First-principles data

Within DFT (PBE), RbC8 in P6/mmm is found to have an energy of formation of -0.15 eV per atom. Experimentally, RbC8 (Fddd) has a formation enthalpy of -47.8 kJ/mol.
HfSiC2 in P63mc, #186 was studied in r2SCAN meta-GGA (remark: doubtful: it includes the strain energy of another functional's geometry), where its energy of formation equals -0.17 eV per atom.
Within PET-OMAD-S (machine-learned potential), In2Ga2PSb3 in R3m is found to have an energy of formation of -0.07 eV per atom.
Within rev-vdW-DF2, Au3Pd3Sb2 in R-3m, #166 (remark: doubtful: it includes the strain energy of another functional's geometry) is found to have an energy of formation of -0.09 eV per atom.